First-principles data

Rh2Co3 [Fmmm], at 5 GPa; r²SCAN; net spin moment 1.43 Bohr magnetons per atom
FeCoAl [I4mm], on the lattice of FeCoGa; HSE06; net spin moment 1.45 Bohr magnetons per atom
La2FeAlO6 [C2/m], +1% biaxial strain in the (001) plane; optB88-vdW; net spin moment 0.50 Bohr magnetons per atom
Mn4C [Pm-3m]; r²SCAN; net spin moment 2.46 Bohr magnetons per atom
Mn2Co4AlGe [P4/mmm], +3% uniaxial strain along [001]; GGA-PBEsol; net spin moment 1.13 Bohr magnetons per atom
Ba3Cr2O8 [R-3m], +2.25% biaxial strain in the (10-10) plane; MS-PBEl; net spin moment 0.15 Bohr magnetons per atom
FeNO4 [C2]; mBEEF; net spin moment 0.00 Bohr magnetons per atom
MgCoAl4O8 [F-43m]; LDA+U; net spin moment 0.21 Bohr magnetons per atom
Fe5Co2Pt [R3m], +3% biaxial strain in the (0001) plane; HSE06; net spin moment 2.50 Bohr magnetons per atom
Mn2FeCoC4 [I-4]; r²SCAN; net spin moment 0.39 Bohr magnetons per atom
HfCo3B2 [P6/mmm], on the lattice of VCo3B2; LDA; net spin moment 0.00 Bohr magnetons per atom
Ti4NbCo5 [P4/mmm]; r²SCAN; net spin moment 0.45 Bohr magnetons per atom
ScIrCoSi [F-43m]; r2SCAN+rVV10; net spin moment 0.25 Bohr magnetons per atom
RbNdS2 [R-3m]; TASK; net spin moment 0.75 Bohr magnetons per atom
CoRu3Ni3 [Imm2]; HISS; net spin moment 0.97 Bohr magnetons per atom
CsMnC3N3 [Fm-3m], -0.75% uniaxial strain along [111]; GGA-PBEsol; net spin moment 0.12 Bohr magnetons per atom
Fe5RhPd2 [I4/mmm]; r²SCAN; net spin moment 2.05 Bohr magnetons per atom
CrCoPd6 [P4/mmm]; HSE03 (remark: not the ground state); net spin moment 0.95 Bohr magnetons per atom
FePd8 [I4/mmm], spins alternating (110) planes; GGA-PBEsol; net spin moment 0.00 Bohr magnetons per atom
Mn3Al [P63/mmc], on the lattice of Mn3Ga; HSE06; net spin moment 2.46 Bohr magnetons per atom
Fe5Co6Pb [Immm], on the lattice of Fe5Co6Ga; HSE06; net spin moment 2.17 Bohr magnetons per atom
LiLa2RuO6 [P21/c], +1% uniaxial strain along [100]; r²SCAN; net spin moment 0.30 Bohr magnetons per atom
Ba3FeTa2O9 [P-3m1], +3% biaxial strain in the (0001) plane, other dimensions held; HSE06; net spin moment 0.27 Bohr magnetons per atom
Mn3IrRhS8 [Cm], at 4 GPa; HSE06; net spin moment 0.85 Bohr magnetons per atom